First-principles data

## AlGa2InO6 (R3, rhombohedral)
MACE-MPA-0 (machine-learned potential) results
cell volume per atom: 10 Å³/atom

## CSi5Sn2 (Cmm2, orthorhombic), under 4 GPa
DFT (PBEsol) results
cell volume per atom: 19 Å³/atom

## Si3Sn7 (R3m, rhombohedral)
SevenNet-l3i5 (machine-learned potential) results
cell volume per atom: 31 Å³/atom

## K2O7Si2Sr2 (P-3, trigonal)
SevenNet-0 (machine-learned potential) results
cell volume per atom: 18 Å³/atom

## Ba2O12Ti3Zr2 (R-3, rhombohedral)
rigid-ion Morse (force field) results
cell volume per atom: 13 Å³/atom

## TaTiC2 (P4/mmm), at 10 GPa
MACE-MPA-0 (machine-learned potential) results
cell volume per atom: 10 Å³/atom

## GeSi7 (Pm, monoclinic)
DFT-LDA results
cell volume per atom: 20 Å³/atom

## CaO2Zn (R3m, rhombohedral), 38% unlike-species pairs, R3m ordering
r2SCAN meta-GGA results
cell volume per atom: 12 Å³/atom

## In2GaAlO6 (Cm), +1% biaxial strain in the (001) plane
SevenNet-0 (machine-learned potential) results
cell volume per atom: 12 Å³/atom

## InN2Sc (R3m, rhombohedral)
PET-OMat-S (machine-learned potential) results
cell volume per atom: 15 Å³/atom

## AlCu4Ni2Pt (R-3m, rhombohedral), under 6 GPa
MACE-MPA-0 (machine-learned potential) results
cell volume per atom: 12 Å³/atom

## FeNi6Pt (Cmcm, orthorhombic)
DFT (PBE) results
cell volume per atom: 12 Å³/atom